crystal  case  functional  remark  result
amorphous InGaZnO4  O atom (of a hydroxyl; neighbours Zn at 2.08 Å (which has 4 O), Ga at 2.13 Å (5 O), In at 2.18 Å (5 O); H at 0.974 Å; 0.97 Å from the defect) at interstitial H (charge +1; as a hydroxyl; nearest metals Zn at 2.5 Å, Ga at 2.5 Å, In at 2.6 Å, In at 3.4 Å and In at 3.4 Å)  r2SCAN  not checked against measurements; a learned potential made the glass; without the cell's charged background, about 0.2 eV higher per unit of positive charge; with the core hole its sign may differ  O 1s XPS binding energy shift (initial-state approximation) referenced to the mean of all O sites in the defect-free film 0.85 eV; initial-state O 1s core-level binding energy shift relative to the same atom in the defect-free structure 1.88 eV
amorphous mixed oxide of indium, gallium and zinc in the atomic proportions 3:1:1  O atom (bonded to 4 Zn; 3.07 Å from the defect) at an O vacancy holding one H (charge +1; as H on metal; the missing O was bonded to 1 In and 3 Zn; nearest metals In at 2.0 Å, Zn at 2.1 Å, Zn at 2.2 Å, Zn at 2.7 Å and Zn at 3.2 Å)  r2SCAN  not checked against measurements; a learned potential made the glass; without the cell's charged background, about 0.2 eV higher per unit of positive charge; with the core hole its sign may differ  O 1s XPS binding energy shift (initial-state approximation) referenced to the mean of all O sites in the defect-free film 0.72 eV; initial-state O 1s core-level binding energy shift relative to the same atom in the defect-free structure 0.34 eV
amorphous In-Zn oxide (In:Zn = 1:3)  O atom (bonded to 1 In and 3 Zn; 2.59 Å from the defect) at an O vacancy holding one H (charge -1; as H on metal; the missing O was bonded to 3 In and 1 Zn; nearest metals In at 1.7 Å, Zn at 2.0 Å, Zn at 2.2 Å, Zn at 2.7 Å and Zn at 3.0 Å)  r2SCAN  not checked against measurements; a learned potential made the glass; it may ionize in a larger cell; metals trap two of the electrons, and in HSE06 such forms are almost never as stable as charge +1; without the cell's charged background, about 0.2 eV higher per unit of positive charge; with the core hole its sign may differ  O 1s XPS binding energy shift (initial-state approximation) referenced to the mean of all O sites in the defect-free film -0.12 eV; initial-state O 1s core-level binding energy shift relative to the same atom in the defect-free structure -0.26 eV
amorphous mixed oxide of indium, gallium and zinc in the atomic proportions 2:2:1  O atom (bonded to 2 In and 1 Ga; 3.24 Å from the defect) at interstitial H (charge -1; as H on metal; nearest metals Ga at 1.8 Å, Zn at 1.9 Å, In at 2.0 Å, Ga at 3.3 Å and Zn at 3.7 Å)  r2SCAN  not checked against measurements; a learned potential made the glass; usually not the lowest form at this charge; without the cell's charged background, about 0.2 eV higher per unit of positive charge; with the core hole its sign may differ  O 1s XPS binding energy shift (initial-state approximation) referenced to the mean of all O sites in the defect-free film -0.68 eV; initial-state O 1s core-level binding energy shift relative to the same atom in the defect-free structure -0.03 eV
amorphous Ga-Zn oxide (Ga:Zn = 2:1)  O atom (bonded to 3 Ga; 3.49 Å from the defect) at an O vacancy (charge +2; the missing O was bonded to 2 Ga and 1 Zn; nearest metals Zn at 2.6 Å, Ga at 2.9 Å, Ga at 3.0 Å, Ga at 3.1 Å and Ga at 3.2 Å)  r2SCAN  not checked against measurements; a learned potential made the glass; without the cell's charged background, about 0.2 eV higher per unit of positive charge; with the core hole its sign may differ  O 1s XPS binding energy shift (initial-state approximation) referenced to the mean of all O sites in the defect-free film 0.07 eV; initial-state O 1s core-level binding energy shift relative to the same atom in the defect-free structure 0.06 eV
amorphous mixed oxide of indium, gallium and zinc in the atomic proportions 4:2:3  O atom (neighbours In at 2.10 Å (which has 6 O), In at 2.15 Å (5 O), In at 2.27 Å (6 O), In at 2.28 Å (5 O); 2.4 Å from the defect) at interstitial H (charge -1; as H on metal; nearest metals In at 1.8 Å, In at 2.0 Å, Ga at 2.1 Å, In at 2.6 Å and In at 3.5 Å)  r2SCAN  not checked against measurements; a learned potential made the glass; usually not the lowest form at this charge; without the cell's charged background, about 0.2 eV higher per unit of positive charge; with the core hole its sign may differ  O 1s XPS binding energy shift (initial-state approximation) referenced to the mean of all O sites in the defect-free film -0.36 eV; initial-state O 1s core-level binding energy shift relative to the same atom in the defect-free structure -0.53 eV
amorphous mixed oxide of indium, gallium and zinc in the atomic proportions 2:1:1  O atom (bonded to 3 In and 1 Ga; 2.47 Å from the defect) at interstitial H (charge -1; as a hydroxyl; nearest metals Zn at 2.4 Å, Zn at 2.5 Å, In at 2.6 Å, In at 2.8 Å and In at 3.0 Å)  r2SCAN  not checked against measurements; a learned potential made the glass; metals trap two of the electrons, and in HSE06 such forms are almost never as stable as charge +1; without the cell's charged background, about 0.2 eV higher per unit of positive charge; with the core hole its sign may differ  O 1s XPS binding energy shift (initial-state approximation) referenced to the mean of all O sites in the defect-free film -0.28 eV; initial-state O 1s core-level binding energy shift relative to the same atom in the defect-free structure -0.38 eV
amorphous In-Ga-O with In:Ga = 1:5  O atom (bonded to 3 Ga; 2.64 Å from the defect) at an O vacancy (charge +2; the missing O was bonded to 3 Ga; nearest metals Ga at 2.0 Å, Ga at 2.2 Å, Ga at 2.3 Å, Ga at 3.2 Å and Ga at 3.9 Å)  r2SCAN  not checked against measurements; a learned potential made the glass; without the cell's charged background, about 0.2 eV higher per unit of positive charge; with the core hole its sign may differ  O 1s XPS binding energy shift (initial-state approximation) referenced to the mean of all O sites in the defect-free film 0.81 eV; initial-state O 1s core-level binding energy shift relative to the same atom in the defect-free structure 0.05 eV
amorphous Ga2O3  O atom (bonded to 3 Ga; 2.19 Å from the defect) at an O vacancy holding one H (charge -1; as H on metal; the missing O was bonded to 3 Ga; nearest metals Ga at 1.1 Å, Ga at 1.6 Å, Ga at 2.5 Å, Ga at 3.1 Å and Ga at 3.4 Å)  r2SCAN  not checked against measurements; a learned potential made the glass; metals trap two of the electrons, and in HSE06 such forms are almost never as stable as charge +1; without the cell's charged background, about 0.2 eV higher per unit of positive charge; with the core hole its sign may differ  O 1s XPS binding energy shift (initial-state approximation) referenced to the mean of all O sites in the defect-free film -0.02 eV; initial-state O 1s core-level binding energy shift relative to the same atom in the defect-free structure 0.00 eV
amorphous In-Ga-O with In:Ga = 3:1  O atom (bonded to 4 In; to 4 In and 1 Ga without the defect; 3.04 Å from the defect) at interstitial H (charge -1; as a hydroxyl; nearest metals Ga at 2.5 Å, Ga at 2.5 Å, In at 2.5 Å, In at 2.6 Å and In at 2.7 Å)  r2SCAN  not checked against measurements; a learned potential made the glass; metals trap two of the electrons, and in HSE06 such forms are almost never as stable as charge +1; without the cell's charged background, about 0.2 eV higher per unit of positive charge; with the core hole its sign may differ  O 1s XPS binding energy shift (initial-state approximation) referenced to the mean of all O sites in the defect-free film -0.15 eV; initial-state O 1s core-level binding energy shift relative to the same atom in the defect-free structure -0.20 eV
amorphous mixed oxide of indium, gallium and zinc in the atomic proportions 1:3:2  O atom (bonded to 2 Ga and 1 Zn; 3.87 Å from the defect) at interstitial H (charge +1; as a hydroxyl; nearest metals Zn at 2.2 Å, Zn at 2.4 Å, Ga at 2.4 Å, Zn at 2.5 Å and Zn at 2.5 Å)  r2SCAN  not checked against measurements; a learned potential made the glass; without the cell's charged background, about 0.2 eV higher per unit of positive charge; with the core hole its sign may differ  O 1s XPS binding energy shift (initial-state approximation) referenced to the mean of all O sites in the defect-free film 0.40 eV; initial-state O 1s core-level binding energy shift relative to the same atom in the defect-free structure 0.50 eV
amorphous mixed oxide of indium, gallium and zinc in the atomic proportions 1:4:1  O atom (bonded to 2 Ga and 1 Zn; 2.79 Å from the defect) at interstitial H (charge -1; as H on metal; nearest metals Ga at 1.6 Å, Ga at 2.2 Å, Ga at 3.2 Å, Ga at 3.3 Å and In at 3.4 Å)  r2SCAN  not checked against measurements; a learned potential made the glass; usually not the lowest form at this charge; includes a lasting rearrangement of the glass; without the cell's charged background, about 0.2 eV higher per unit of positive charge; with the core hole its sign may differ  O 1s XPS binding energy shift (initial-state approximation) referenced to the mean of all O sites in the defect-free film 0.36 eV; initial-state O 1s core-level binding energy shift relative to the same atom in the defect-free structure 0.34 eV
amorphous In-Ga-O with In:Ga = 2:1  O atom (of a hydroxyl; neighbours In at 2.08 Å (which has 4 O), In at 2.14 Å (6 O); H at 1.025 Å; 1.03 Å from the defect) at an O vacancy holding two H (charge +2; as one H on metal and a hydroxyl; the missing O was bonded to 3 In and 1 Ga; nearest metals In at 2.1 Å, Ga at 2.1 Å, In at 2.4 Å, In at 2.6 Å and In at 3.3 Å)  r2SCAN  not checked against measurements; a learned potential made the glass; without the cell's charged background, about 0.2 eV higher per unit of positive charge; with the core hole its sign may differ  O 1s XPS binding energy shift (initial-state approximation) referenced to the mean of all O sites in the defect-free film 0.59 eV; initial-state O 1s core-level binding energy shift relative to the same atom in the defect-free structure 1.15 eV
amorphous mixed oxide of indium, gallium and zinc in the atomic proportions 2:3:1  O atom (bonded to 2 In, 1 Ga and 1 Zn; 2.80 Å from the defect) at an O vacancy holding one H (charge -1; as H on metal; the missing O was bonded to 1 In and 2 Ga; nearest metals Ga at 1.8 Å, Ga at 1.8 Å, In at 2.1 Å, Ga at 3.6 Å and Ga at 3.6 Å)  r2SCAN  not checked against measurements; a learned potential made the glass; it may ionize in a larger cell; metals trap two of the electrons, and in HSE06 such forms are almost never as stable as charge +1; without the cell's charged background, about 0.2 eV higher per unit of positive charge; with the core hole its sign may differ  O 1s XPS binding energy shift (initial-state approximation) referenced to the mean of all O sites in the defect-free film -0.17 eV; initial-state O 1s core-level binding energy shift relative to the same atom in the defect-free structure -0.12 eV
amorphous mixed oxide of indium, gallium and zinc in the atomic proportions 2:1:2  O atom (bonded to 2 In and 2 Zn; 3.07 Å from the defect) at an O vacancy holding one H (charge +1; as H on metal; the missing O was bonded to 2 Ga and 1 Zn; nearest metals Ga at 1.8 Å, Zn at 2.1 Å, Ga at 2.3 Å, Zn at 2.9 Å and In at 3.2 Å)  r2SCAN  not checked against measurements; a learned potential made the glass; without the cell's charged background, about 0.2 eV higher per unit of positive charge; with the core hole its sign may differ  O 1s XPS binding energy shift (initial-state approximation) referenced to the mean of all O sites in the defect-free film 0.31 eV; initial-state O 1s core-level binding energy shift relative to the same atom in the defect-free structure -0.03 eV
amorphous In-Ga-Zn oxide (In:Ga:Zn = 5:1:6)  O atom (bonded to 3 In; 3.49 Å from the defect) at an O vacancy holding two H (charge +2; as one H on metal and a hydroxyl; the missing O was bonded to 3 In; nearest metals In at 2.0 Å, In at 2.3 Å, In at 2.6 Å, In at 2.9 Å and In at 3.3 Å)  r2SCAN  not checked against measurements; a learned potential made the glass; without the cell's charged background, about 0.2 eV higher per unit of positive charge; with the core hole its sign may differ  O 1s XPS binding energy shift (initial-state approximation) referenced to the mean of all O sites in the defect-free film -0.17 eV; initial-state O 1s core-level binding energy shift relative to the same atom in the defect-free structure 0.07 eV
amorphous In-Ga-Zn oxide (In:Ga:Zn = 1:1:2)  O atom (bonded to 1 Ga and 2 Zn; 3.11 Å from the defect) at an O vacancy (charge 0; the missing O was bonded to 1 In, 1 Ga and 2 Zn; nearest metals Zn at 1.8 Å, Ga at 2.1 Å, In at 2.5 Å, Zn at 2.6 Å and Zn at 2.9 Å)  r2SCAN  not checked against measurements; a learned potential made the glass; with the core hole its sign may differ  O 1s XPS binding energy shift (initial-state approximation) referenced to the mean of all O sites in the defect-free film -0.41 eV; initial-state O 1s core-level binding energy shift relative to the same atom in the defect-free structure -0.21 eV
amorphous Ga-Zn-O with Ga:Zn = 1:2  O atom (bonded to 1 Ga and 2 Zn; 2.84 Å from the defect) at interstitial H (charge -1; as H on metal; nearest metals Zn at 1.6 Å, Zn at 1.7 Å, Zn at 2.9 Å, Ga at 3.0 Å and Zn at 3.2 Å)  r2SCAN  not checked against measurements; a learned potential made the glass; usually not the lowest form at this charge; without the cell's charged background, about 0.2 eV higher per unit of positive charge; with the core hole its sign may differ  O 1s XPS binding energy shift (initial-state approximation) referenced to the mean of all O sites in the defect-free film -0.38 eV; initial-state O 1s core-level binding energy shift relative to the same atom in the defect-free structure 0.01 eV
amorphous Ga-Zn-O with Ga:Zn = 1:1  O atom (bonded to 2 Ga and 1 Zn; 3.03 Å from the defect) at an O vacancy holding one H (charge -1; as H on metal; the missing O was bonded to 3 Ga; nearest metals Ga at 1.8 Å, Ga at 1.9 Å, Ga at 2.3 Å, Zn at 3.1 Å and Zn at 3.2 Å)  r2SCAN  not checked against measurements; a learned potential made the glass; metals trap two of the electrons, and in HSE06 such forms are almost never as stable as charge +1; without the cell's charged background, about 0.2 eV higher per unit of positive charge; with the core hole its sign may differ  O 1s XPS binding energy shift (initial-state approximation) referenced to the mean of all O sites in the defect-free film 0.11 eV; initial-state O 1s core-level binding energy shift relative to the same atom in the defect-free structure -0.20 eV
amorphous In-Ga-Zn oxide (In:Ga:Zn = 10:1:1)  O atom (bonded to 4 In; 3.70 Å from the defect) at interstitial H (charge -1; as a hydroxyl; nearest metals In at 2.4 Å, In at 2.5 Å, In at 2.5 Å, In at 2.6 Å and In at 3.1 Å)  r2SCAN  not checked against measurements; a learned potential made the glass; it may ionize in a larger cell; metals trap two of the electrons, and in HSE06 such forms are almost never as stable as charge +1; includes a lasting rearrangement of the glass; without the cell's charged background, about 0.2 eV higher per unit of positive charge; with the core hole its sign may differ  O 1s XPS binding energy shift (initial-state approximation) referenced to the mean of all O sites in the defect-free film 0.35 eV; initial-state O 1s core-level binding energy shift relative to the same atom in the defect-free structure 0.13 eV
TiN(001)–amorphous Ta2O5–TiN(001) junction  model's only O atom bonded to three Ta and one Ti in the amorphous Ta2O5 in a stack  PBEsol on r²SCAN geometries  atoms' shifts narrowly missed their lab check; one small model of the interface; the shift's zero is unsure by a few tenths of an eV  initial-state O 1s binding-energy shift (relative to the mean line 3 to 5.5 Å from the metal in the amorphous Ta2O5) 0.06 eV
amorphous mixed oxide of indium, gallium and zinc in the atomic proportions 1:1:4  O atom (bonded to 1 In and 3 Zn; 3.16 Å from the defect) at an O vacancy holding one H (charge +1; as H on metal; the missing O was bonded to 4 Zn; nearest metals Zn at 2.0 Å, Zn at 2.0 Å, Zn at 2.0 Å, Zn at 3.0 Å and Zn at 3.4 Å)  r2SCAN  not checked against measurements; a learned potential made the glass; without the cell's charged background, about 0.2 eV higher per unit of positive charge; with the core hole its sign may differ  O 1s XPS binding energy shift (initial-state approximation) referenced to the mean of all O sites in the defect-free film 0.06 eV; initial-state O 1s core-level binding energy shift relative to the same atom in the defect-free structure 0.22 eV
amorphous In2O3  O atom (bonded to 4 In; 3.00 Å from the defect) at an O vacancy (charge 0; the missing O was bonded to 3 In; nearest metals In at 1.5 Å, In at 1.8 Å, In at 3.0 Å, In at 3.6 Å and In at 3.7 Å)  r2SCAN  not checked against measurements; a learned potential made the glass; with the core hole its sign may differ  O 1s XPS binding energy shift (initial-state approximation) referenced to the mean of all O sites in the defect-free film -0.06 eV; initial-state O 1s core-level binding energy shift relative to the same atom in the defect-free structure -0.02 eV
amorphous mixed oxide of indium, gallium and zinc in the atomic proportions 1:2:1  O atom (bonded to 3 Ga; to 1 In and 3 Ga without the defect; 3.79 Å from the defect) at interstitial H (charge +1; as a hydroxyl; nearest metals Ga at 2.5 Å, Ga at 2.5 Å, In at 2.6 Å, Ga at 2.9 Å and Ga at 3.3 Å)  r2SCAN  not checked against measurements; a learned potential made the glass; without the cell's charged background, about 0.2 eV higher per unit of positive charge; with the core hole its sign may differ  O 1s XPS binding energy shift (initial-state approximation) referenced to the mean of all O sites in the defect-free film 0.15 eV; initial-state O 1s core-level binding energy shift relative to the same atom in the defect-free structure 0.20 eV